polar orthorhombic Hf0.5Zr0.5O2 (space group 29) with cation-site Ga at 6.25% and compensating O vacancies on 1.56% of the O sublattice ((111) film at +1% biaxial strain, one quasi-random Hf15Zr15Ga2O63 cell, uniform polarization reversal through the tetragonal structure) was studied in r2SCAN+rVV10 (remark: this method missed its lab check; the tetragonal structure is distorted; real films switch at far lower fields), where its forward-switching intrinsic E_c, from the steepest gradient of the energy–polarization path equals 7.5 MV/cm and its intrinsic coercive field from max. dE/dP along the path, backward switching equals 4.3 MV/cm.

wurtzite Al0.67Sc0.33N in which Mg replaces 8.33% of the cations and O replaces 8.33% of the anions (stress-free, one quasi-random Al28Sc16Mg4N44O4 cell, uniform polarization reversal through the layered hexagonal structure) was studied in DFT (PBEsol) (remark: the same calculation in r2SCAN+rVV10 missed its lab check; real films switch at far lower fields), where its forward-switching intrinsic E_c, from the steepest gradient of the energy–polarization path equals 7.0 MV/cm and its intrinsic coercive field from max. dE/dP along the path, backward switching equals 7.3 MV/cm.

Within r2SCAN+rVV10, the polar Pca2₁ phase of HfO2 with 12.5 cat.% Sc and F on 6.25% of anion sites (stress-free, one quasi-random Hf28Sc4O60F4 cell, uniform polarization reversal through the tetragonal structure) (remark: this method missed its lab check; the tetragonal structure is distorted; real films switch at far lower fields) is found to have a forward-switching intrinsic E_c, from the steepest gradient of the energy–polarization path of 22.5 MV/cm and an intrinsic coercive field from max. dE/dP along the path, backward switching of 19.5 MV/cm.

Within DFT (PBEsol), polar orthorhombic ZrO2 (space group 29) with cation-site Mg at 3.12% and compensating O vacancies on 1.56% of the O sublattice ((111) film at +2% biaxial strain, one quasi-random Zr31MgO63 cell, uniform polarization reversal with the polar and spacer layers swapping roles) (remark: the same calculation in r2SCAN+rVV10 missed its lab check; real films switch at far lower fields) is found to have a forward-switching intrinsic E_c, from the steepest gradient of the energy–polarization path of 6.4 MV/cm and an intrinsic coercive field from max. dE/dP along the path, backward switching of 5.3 MV/cm.

La-substituted wurtzite GaN (16.7% cation-site substitution) ((0001) film at +1% biaxial strain, one quasi-random Ga40La8N48 cell, uniform polarization reversal through the layered hexagonal structure) was studied in DFT-LDA (remark: the same calculation in r2SCAN+rVV10 missed its lab check; real films switch at far lower fields), where its forward-switching intrinsic E_c, from the steepest gradient of the energy–polarization path equals 36.5 MV/cm and its intrinsic coercive field from max. dE/dP along the path, backward switching equals 37.3 MV/cm.

Within DFT-LDA, polar orthorhombic (Pca21) ZrO2 with 6.25% Ce on the cation sites, the dopants filling adjacent cation planes in turn, normal to the b axis (stress-free, Zr30Ce2O64 cell, uniform polarization reversal with the polar and spacer layers swapping roles) (remark: the same calculation in r2SCAN+rVV10 missed its lab check; real films switch at far lower fields) is found to have a forward-switching intrinsic E_c, from the steepest gradient of the energy–polarization path of 8.7 MV/cm and an intrinsic coercive field from max. dE/dP along the path, backward switching of 8.7 MV/cm.

polar orthorhombic (Pca21) ZrO2 with Ti on 3.12% of the cation sites (stress-free, one quasi-random Zr31TiO64 cell, uniform polarization reversal with the polar and spacer layers swapping roles) was studied in r2SCAN meta-GGA (remark: the same calculation in r2SCAN+rVV10 missed its lab check; another path to the same state is lower; real films switch at far lower fields), where its forward-switching intrinsic E_c, from the steepest gradient of the energy–polarization path equals 12.1 MV/cm and its intrinsic coercive field from max. dE/dP along the path, backward switching equals 12.2 MV/cm.

Within DFT-LDA, polar orthorhombic HfO2 (space group 29) with cation-site Ca at 3.12% and compensating O vacancies on 1.56% of the O sublattice ((001) film at -1% biaxial strain, one quasi-random Hf31CaO63 cell, uniform polarization reversal through the tetragonal structure) (remark: the same calculation in r2SCAN+rVV10 missed its lab check; real films switch at far lower fields) is found to have a forward-switching intrinsic E_c, from the steepest gradient of the energy–polarization path of 13.8 MV/cm and an intrinsic coercive field from max. dE/dP along the path, backward switching of 11.8 MV/cm.